Simulation summary

[r²SCAN+rVV10] KNa2AcBr6 [R3]: volume = 34.2 Å^3/atom